First-principles data

[r2SCAN] amorphous In-Ga-Zn oxide (In:Ga:Zn = 3:2:1), Ga atom (neighbours O at 1.80, 1.83 and 1.90 Å; nearest metal In at 2.95 Å; 2.37 Å from the defect) with the most spin in its sphere at an O vacancy (charge +1; the missing O was bonded to 1 In, 1 Ga and 1 Zn; nearest metals Zn at 2.1 Å, In at 2.4 Å, Ga at 2.4 Å, Ga at 2.6 Å and Zn at 3.2 Å) (remark: not checked against measurements; a learned potential made the glass; this method's Ga and In couplings were 30 to 70% too small in two measured radicals; the isotropic part lacks core polarization; this form is never the stable one in HSE06): isotropic ⁶⁹Ga hyperfine coupling = 1205 MHz, principal ⁶⁹Ga hyperfine value (smallest in size) = 1143 MHz, principal ⁶⁹Ga hyperfine value (middle in size) = 1144 MHz, principal ⁶⁹Ga hyperfine value (largest in size) = 1328 MHz
[r2SCAN] a-In–Ga–Zn–O with cation ratio In:Ga:Zn = 1:3:6, Ga atom (neighbours O at 1.85, 1.87 and 1.91 Å; H at 1.85 Å; nearest metal Ga at 2.72 Å; 1.8 Å from the defect) at an O vacancy holding one H (charge 0; as H on metal; the missing O was bonded to 1 Ga and 3 Zn; nearest metals Ga at 1.8 Å, Zn at 1.9 Å, Zn at 2.4 Å, Zn at 2.7 Å and Ga at 2.9 Å) (remark: not checked against measurements; a learned potential made the glass; it may ionize in a larger cell; this method's Ga and In couplings were 30 to 70% too small in two measured radicals; the isotropic part lacks core polarization; this form is never the stable one in HSE06): isotropic ⁶⁹Ga hyperfine coupling = 1007 MHz, principal ⁶⁹Ga hyperfine value (smallest in size) = 972 MHz, principal ⁶⁹Ga hyperfine value (middle in size) = 976 MHz, principal ⁶⁹Ga hyperfine value (largest in size) = 1071 MHz
[r2SCAN] a-InGaO (In:Ga = 1:5), Ga atom (neighbours O at 1.80, 1.83, 1.88 and 1.89 Å; nearest metal Ga at 3.05 Å; 4.66 Å from the defect) at an O vacancy (charge +1; the missing O was bonded to 3 Ga; nearest metals Ga at 1.8 Å, Ga at 1.8 Å, Ga at 2.1 Å, Ga at 3.6 Å and Ga at 3.7 Å) (remark: not checked against measurements; a learned potential made the glass; this method's Ga and In couplings were 30 to 70% too small in two measured radicals; the isotropic part lacks core polarization; this form is never the stable one in HSE06): isotropic ⁶⁹Ga hyperfine coupling = 91.7 MHz, principal ⁶⁹Ga hyperfine value (smallest in size) = 89.3 MHz, principal ⁶⁹Ga hyperfine value (middle in size) = 89.8 MHz, principal ⁶⁹Ga hyperfine value (largest in size) = 96.0 MHz
[r2SCAN] a-InGaZnO4 at a low density of 4.75 g/cm³, Ga atom (neighbours O at 1.80, 1.85, 1.91 and 1.92 Å; nearest metal Zn at 2.81 Å; 4.33 Å from the defect) at an O vacancy (charge +1; the missing O was bonded to 3 In; nearest metals In at 2.0 Å, In at 2.3 Å, In at 2.4 Å, Ga at 3.3 Å and Ga at 3.7 Å) (remark: not checked against measurements; a learned potential made the glass; this method's Ga and In couplings were 30 to 70% too small in two measured radicals; the isotropic part lacks core polarization; this form is never the stable one in HSE06): isotropic ⁶⁹Ga hyperfine coupling = 91.0 MHz, principal ⁶⁹Ga hyperfine value (smallest in size) = 85.0 MHz, principal ⁶⁹Ga hyperfine value (middle in size) = 85.0 MHz, principal ⁶⁹Ga hyperfine value (largest in size) = 104 MHz
[HSE06 on r²SCAN geometries] glassy Ga2O3, Ga atom (neighbours O at 1.82, 1.83, 1.87 and 1.88 Å; nearest metal Ga at 2.99 Å; 4.13 Å from the defect) at an O vacancy holding one H (charge 0; as H on metal; the missing O was bonded to 3 Ga; nearest metals Ga at 1.2 Å, Ga at 1.8 Å, Ga at 2.5 Å, Ga at 3.1 Å and Ga at 3.2 Å) (remark: not checked against measurements; a learned potential made the glass; this method's Ga and In couplings were 30 to 70% too small in two measured radicals; the isotropic part lacks core polarization; this form is never the stable one in HSE06): isotropic ⁶⁹Ga hyperfine coupling = 35.9 MHz, principal ⁶⁹Ga hyperfine value (smallest in size) = 34.0 MHz, principal ⁶⁹Ga hyperfine value (middle in size) = 34.8 MHz, principal ⁶⁹Ga hyperfine value (largest in size) = 39.0 MHz
[r2SCAN] a-GaZnO (Ga:Zn = 1:1), Ga atom (neighbours O at 1.81, 1.84, 1.88 and 1.90 Å; nearest metal Zn at 3.03 Å; 4.19 Å from the defect) at an O vacancy (charge +1; the missing O was bonded to 2 Ga and 1 Zn; nearest metals Ga at 1.6 Å, Ga at 1.8 Å, Zn at 2.5 Å, Ga at 3.0 Å and Zn at 3.3 Å) (remark: not checked against measurements; a learned potential made the glass; this method's Ga and In couplings were 30 to 70% too small in two measured radicals; the isotropic part lacks core polarization; this form is never the stable one in HSE06): isotropic ⁶⁹Ga hyperfine coupling = 75.7 MHz, principal ⁶⁹Ga hyperfine value (smallest in size) = 71.0 MHz, principal ⁶⁹Ga hyperfine value (middle in size) = 71.5 MHz, principal ⁶⁹Ga hyperfine value (largest in size) = 84.5 MHz
[r2SCAN] a-In–Ga–Zn–O with cation ratio In:Ga:Zn = 2:1:2, Ga atom (neighbours O at 1.85, 1.85, 1.86 and 1.92 Å; nearest metal Zn at 3.03 Å; 2.94 Å from the defect) at interstitial H (charge 0; as H on metal; nearest metals Zn at 1.7 Å, Zn at 2.8 Å, Ga at 2.9 Å, In at 3.2 Å and In at 3.3 Å) (remark: a learned potential made the glass; the structure isn't a minimum in HSE06; this method's Ga and In couplings were 30 to 70% too small in two measured radicals; the isotropic part lacks core polarization; this form is never the stable one in HSE06): isotropic ⁶⁹Ga hyperfine coupling = -16.3 MHz, principal ⁶⁹Ga hyperfine value (smallest in size) = -15.4 MHz, principal ⁶⁹Ga hyperfine value (middle in size) = -16.4 MHz, principal ⁶⁹Ga hyperfine value (largest in size) = -16.9 MHz
[r2SCAN] a-InGaO (In:Ga = 2:1), Ga atom (neighbours O at 1.84, 1.86, 1.88 and 2.19 Å; H at 2.05 Å; nearest metal Ga at 2.88 Å; 1.93 Å from the defect) at an O vacancy holding one H (charge 0; as H on metal; the missing O was bonded to 2 In and 2 Ga; nearest metals Ga at 1.9 Å, Ga at 2.1 Å, In at 2.2 Å, In at 2.6 Å and Ga at 3.4 Å) (remark: not checked against measurements; a learned potential made the glass; it may ionize in a larger cell; this method's Ga and In couplings were 30 to 70% too small in two measured radicals; the isotropic part lacks core polarization; this form is never the stable one in HSE06): isotropic ⁶⁹Ga hyperfine coupling = 365 MHz, principal ⁶⁹Ga hyperfine value (smallest in size) = 346 MHz, principal ⁶⁹Ga hyperfine value (middle in size) = 347 MHz, principal ⁶⁹Ga hyperfine value (largest in size) = 401 MHz